Q: What does WC+SOC give for trigonal InGaP2 in P3m1?
A: The computed Eg is 0.58 eV.
In the lab, InGaP2 (phase not stated) shows a band gap of 1.83 eV (p-type).

Q: What does rVV10 give for hexagonal AlBNAs in P-6m2 (remark: doubtful: it relaxed to a cell whose proportions differ from the given one's by over 8%)?
A: The computed Eg^dir is 0.433 eV.